[vdW-DF-cx] In5Ga2As7 (indium gallium arsenide) (P1, no. 1) (remark: doubtful: the k-points may have missed a band edge, or a crossing of bands): calculated gap between filled and empty levels = 0.049 eV